Crystal  Symmetry  System  Method  Remark  Result  lab value
2H-CuAlO2  -  samarium substituting for copper  r2SCAN with HSE06 band edges  4f levels left out  transition level above valence band (+2/+1) 2.33 eV; transition level below conduction band (+2/+1) 1.16 eV; transition level above valence band (+1/0) 3.25 eV; transition level below conduction band (+1/0) 0.24 eV  -
monoclinic Ba6IrO2  C2/m  -  r2SCAN+rVV10  -  formation energy -1.25 eV/atom  -
Ti0.5V0.5Al3  I4/mmm  randomly mixed alloy  r2SCAN  -  formation energy -0.38 eV/atom  -
hexagonal LiMg2RuH7  P6_3/mmc  scandium substituting for magnesium, at the chemical potentials of the host's decomposition phases  r2SCAN with HSE06 band edges  -  formation energy with Fermi level in mid gap -0.28 eV  -
triclinic ordered Ga0.5Al1.5O3  P-1  nitrogen substituting for oxygen, Wyckoff 2i, x = 0.26, y = 0.51, z = 0.0, growth conditions giving the defect its lowest formation energy  r2SCAN with HSE06 band edges  -  formation energy with Fermi level at valence band top (charge +1) 1.26 eV; formation energy with Fermi level at valence band top (charge 0) 2.46 eV; formation energy with Fermi level at valence band top (charge -1) 5.77 eV  -
Sr2Ni(PO4)2  P21/c  (100) surface, ending in O over Sr, from the bulk band edges  r2SCAN+U  -  electron affinity 1.63 eV  -
(112) tetragonal Rb3Mn2Cl7 surface  I4/mmm  top layer half a plane of Cl, then Cl, Rb, half a plane of Cl and Mn  r2SCAN+U+rVV10  -  moment within spheres of topmost atoms (Mn) 4.36 μB  -
(111) monoclinic C10H12Br4N2Pb surface  C2/m  top layer Br, then Br and 2 H, from the bulk band edges  r2SCAN+rVV10  -  electron affinity 5.20 eV  -
CuPt-ordered InAs0.5P0.5  -  tin substituting for indium, crystallographic site 3a located at 0, 0, 0  r2SCAN+rVV10 with HSE06 band edges  -  transition level above valence band (+1/0) 0.82 eV; transition level below conduction band (+1/0) 0.01 eV  -
yavapaiite-type BaSn(PO4)2  -  aluminum substituting for tin  r2SCAN with HSE06 band edges  further charges may be stable  zero phonon line (electron capture at charge 0) 4.16 eV; relaxation energy (electron capture at charge 0) 1.78 eV; mean phonon energy (electron capture at charge 0) 84 meV; lower bound on the Huang Rhys factor (electron capture at charge 0) 21.1; classical barrier to nonradiative capture (electron capture at charge 0) 0.79 eV; emission peak if radiative (electron capture at charge 0) 2.38 eV  -
monoclinic InGaZnO4  P2/m  tin–vacancy defect pair (Sn_{Ga}–V_{O}), atomically ordered alloy  PBE0  -  transition level above valence band (+3/+1) 1.49 eV  -
(101) tetragonal ordered TiVGe0.5Si0.5 surface  P4mm  top layer half a plane of Ti, then V  r2SCAN  -  work function 3.44 eV  -
Pb6B10O21  P-1  interstitial Pb, in the growth that favours it most  r2SCAN with HSE06 band edges  -  formation energy with Fermi level at valence band top (charge +4) -1.34 eV; formation energy with Fermi level at valence band top (charge +3) -1.56 eV; formation energy with Fermi level at valence band top (charge +2) -1.75 eV; formation energy with Fermi level at valence band top (charge +1) 0.64 eV; formation energy with Fermi level at valence band top (charge 0) 3.10 eV; formation energy with Fermi level at valence band top (charge -1) 6.11 eV  -
(01-12) hexagonal Sb2Te surface  -  top layer Sb, then Sb and Te  r2SCAN+rVV10  -  surface energy 0.47 J/m2  -
HfO2  -  sulfur hopping between interstitial positions, polar orthorhombic, doubly positive  RPA+ on HSE06's orbitals  this method missed its lab check  migration barrier (along [0 0 1]) 1.24 eV  -
antiperovskite Y3SnC  -  neutral tin vacancy, Sn-rich  r2SCAN  -  unrelaxed formation energy 4.82 eV  -
10H-ZnS  P6_3mc  zinc interstitial  HSE06  further charges may be stable  transition level above valence band (+2/+1) 2.35 eV; transition level below conduction band (+2/+1) 1.03 eV; transition level above valence band (+1/0) 2.48 eV; transition level below conduction band (+1/0) 0.90 eV  -
(100) tetragonal Ba4CaMg surface  P4/mmm  top layer 2 Ba (out of Ba2Ca), then Ba2Mg  r2SCAN  -  work function 2.44 eV  -
orthorhombic IrPdB  Fdd2  Zn as a dilute alloying solute  r2SCAN  it replaces Pd; with a chemical potential of -0.4 eV for the replaced atom  heat of solution from its element -0.86 eV  -
orthorhombic KSc2F7  Cmmm  zinc substituting for scandium  r2SCAN with HSE06 band edges  further charges may be stable  emission width at 300 K (electron capture at charge 0) 1.01 eV  -
GaN  -  nitrogen interstitial  r2SCAN with HSE06 band edges  -  zero phonon line (hole capture at charge 0) 2.00 eV; relaxation energy (hole capture at charge 0) 1.02 eV; mean phonon energy (hole capture at charge 0) 84 meV; classical barrier to nonradiative capture (hole capture at charge 0) 0.24 eV; emission peak if radiative (hole capture at charge 0) 0.98 eV; emission width at 300 K (hole capture at charge 0) 0.71 eV  -
tetragonal La2Ag2O2TeSe  P4mm  praseodymium substituting for lanthanum, Wyckoff position 1b at (0.5, 0.5, 0.6), most favourable chemical potential limit for the defect  r2SCAN with HSE06 band edges  -  formation energy with Fermi level in mid gap 0.06 eV  -
Ga2VMoO6  C2/c  (110) surface, ending in O over V  r2SCAN+U  -  filled surface states above valence top 0.82 eV; tensile surface stress averaged over directions -0.4 N/m  -
clausthalite (PbSe)  -  (210) facet, top layer half a plane of PbSe, then PbSe, from the bulk band edges  r2SCAN+rVV10  -  electron affinity 3.96 eV  PbSe (Fm-3m): electron affinity = 4.2 eV
(011) orthorhombic Ba3SiO surface  Imma  top layer half a plane of Ba, then O, from the bulk band edges  HSE06  -  ionization potential 2.05 eV  -
(113) triclinic ordered Ge0.0625Si0.9375 surface  P-1  top layer GeSi15, then GeSi15, from the bulk band edges  r2SCAN  -  ionization potential 5.03 eV  -
L12 Ni3Ge  Pm-3m  neutral germanium vacancy, Ge-rich  r2SCAN  -  formation energy 2.93 eV  -
beta-BeO  -  lithium interstitial, at the defect's most favorable μ limit  r2SCAN with HSE06 band edges  -  formation energy with Fermi level at valence band top (charge +1) -3.13 eV; formation energy with Fermi level at valence band top (charge 0) 4.65 eV  -
4H-SiC  -  boron–nitrogen defect pair (B_{Si}–N_{C})  r2SCAN  -  binding energy (positive if they attract) (B_Si(-1) + N_C(+1) → B_Si–N_C(0)) 0.91 eV  -
(001) orthorhombic ZnTi6N4 surface  Cmcm  top layer Ti, then N  r2SCAN  -  work function 3.48 eV  -
(10-1) monoclinic Ca3Ga2P4 surface  C2/c  top layer Ga, then CaP, from the bulk band edges  r2SCAN  -  electron affinity 2.55 eV  -
(010) orthorhombic BaSr2O3 surface  Immm  top layer BaSr2O3, then BaSr2O3  r2SCAN  -  outer atoms move out from slab middle (Ba) 0.06 Å; outer atoms move out from slab middle (Sr) -0.08 Å; outer atoms move out from slab middle (O) -0.12 Å  -